First-principles data

DD-RSH-CAM gives interstitial Cu in zinc-blende InP in F-43m a d_min(Cu–P), q = +1 of 2.52 angstrom.